{"formula": "otherwise Cl-terminated Si(001)-2×1", "case": "band of the bend of SiH bonded to three Si (2 modes per cell) at the reacting site after the step H2Se(g) → SeH* + H* (at the two atoms of one dimer (bare Si and bare Si)), A_cell = 2.4 nm²", "xc": "DFT (PBEsol)", "remark": "not checked against measurements; the product may have lower forms; rough, from few k-points", "IIR per cell (in-plane, x + y) [km/mol]": 510}